Simulation summary

We ran r2SCAN+rVV10 on a lone Zr ad-atom directly on InP(110), with no layer in between (remark: this method missed its lab check on metal adatoms; one such structure, met by chance) and found that its Ead from the free atom, after surface incorporation or rearrangement is -5.400 eV.